NaGdSSe [R3m] / SevenNet-0 (machine-learned potential) / wavenumber of the lowest-lying optical phonon at the Brillouin zone centre (negative if imaginary): 92.69 cm⁻¹
titanium orthosilicate (TiSiO4) [I41md] / MACE-MPA-0 (machine-learned potential) / wavenumber of the lowest-lying optical phonon at the Brillouin zone centre (negative if imaginary): 152.8 cm⁻¹
Sn2GeSeTe2 [P21/m] / SevenNet-0 (machine-learned potential) / wavenumber of the lowest-lying optical phonon at the Brillouin zone centre (negative if imaginary): -44.66 cm⁻¹
In4AlAs2Sb3 [R3m] / PBE / wavenumber of the lowest-lying optical phonon at the Brillouin zone centre (negative if imaginary): 25.93 cm⁻¹
ordered Ta0.2Nb0.8N [I4/m] / PET-MAD-S 1.6 (machine-learned potential) / wavenumber of the lowest-lying optical phonon at the Brillouin zone centre (negative if imaginary): 92.08 cm⁻¹
HfTa2C3 [P-3m1] / PBEsol / wavenumber of the lowest-lying optical phonon at the Brillouin zone centre (negative if imaginary): 109.8 cm⁻¹
AgCdIn [Fmmm] / SevenNet-l3i5 (machine-learned potential) / wavenumber of the lowest-lying optical phonon at the Brillouin zone centre (negative if imaginary): 35.33 cm⁻¹
ordered NiGe0.5Si0.5 [Pmc21] / PBE / wavenumber of the lowest-lying optical phonon at the Brillouin zone centre (negative if imaginary): 119.4 cm⁻¹
MnCoNi2 [Pmmm] / PET-OMat-S (machine-learned potential) (remark: not the ground state) / wavenumber of the lowest-lying optical phonon at the Brillouin zone centre (negative if imaginary): 134.1 cm⁻¹
HfTaSe4 [C2/m] / PBE+D3(BJ) / wavenumber of the lowest-lying optical phonon at the Brillouin zone centre (negative if imaginary): 71.69 cm⁻¹
Zr2VN3 [P-3m1] / PBEsol (remark: doubtful) / wavenumber of the lowest-lying optical phonon at the Brillouin zone centre (negative if imaginary): 150.7 cm⁻¹
RuCoPtNi [P4mm] / MACE-MPA-0 (machine-learned potential) / wavenumber of the lowest-lying optical phonon at the Brillouin zone centre (negative if imaginary): 86.71 cm⁻¹
Fe3Co2Pt [P4/mmm] / SevenNet-0 (machine-learned potential) / wavenumber of the lowest-lying optical phonon at the Brillouin zone centre (negative if imaginary): 69.14 cm⁻¹
PbCdTe2 [R-3m] / PBEsol / wavenumber of the lowest-lying optical phonon at the Brillouin zone centre (negative if imaginary): 54.97 cm⁻¹
TaWMo2 [Cmm2] / SevenNet-0 (machine-learned potential) / wavenumber of the lowest-lying optical phonon at the Brillouin zone centre (negative if imaginary): 50.64 cm⁻¹
ordered Mg0.5Hg0.5S [R3m] / PBE / wavenumber of the lowest-lying optical phonon at the Brillouin zone centre (negative if imaginary): 46.14 cm⁻¹